{"compound": "hexagonal AsAuBa2F2", "space_group": "P6_3/mmc, #194", "method": "HSE06", "calculated band gap [eV]": 0.08}
{"compound": "Li6Sb4S9", "space_group": "C2/m", "method": "PBEsol", "calculated band gap [eV]": 0.17}
{"compound": "monoclinic Br2HfS2", "space_group": "C2/m, #12", "method": "HSE06", "calculated band gap [eV]": 2.57}
{"compound": "trigonal BaMg2Sb2", "space_group": "P-3m1, #164", "method": "r2SCANh", "calculated band gap [eV]": 1.59}